Computed values

4H-SiC (P63mc), Mg on Si's site next to Mg on Si's site, 4H polytype, charge 0, spin 2, on the hexagonal site of Si and the quasi-cubic site of Si, about C1 symmetry, nucleus: C with 3 Si at 1.82 to 1.84 Å and 1 Mg at 2.08 Å, 3.21 Å from the atom with the most spin; PBEsol on HSE06 geometries (remark: a state with opposed spins is lower; the ground state is unsure); ¹³C isotropic hyperfine parameter a_iso 4.92 MHz; axial component b of the carbon-13 hyperfine tensor (A∥ = a + 2b) 4.33 MHz; N↑ − N↓ in the atom's Voronoi cell 0.203 electrons